Calculated properties

According to r²SCAN+rVV10, RbAgSb2S4 [No. 15] has a C44 of 11.4 GPa, a C55 of 12.0 GPa, a C66 of 16.0 GPa, a C15 of -6.6 GPa, a C25 of -4.8 GPa and a C35 of -2.3 GPa.